Ag4In5Ga (C2/m) by r2SCAN => average volume per atom 21.7 Å3/atom
IrY2GeSi (C2/m) by r2SCAN => 4p orbital population per Ge atom (occupied states) 3.0, centre of gravity of the occupied Ge 4p states with respect to the Fermi energy -2.73 eV, 3p orbital population per Si atom (occupied states) 2.8, centre of gravity of the occupied Si 3p states with respect to the Fermi energy -3.90 eV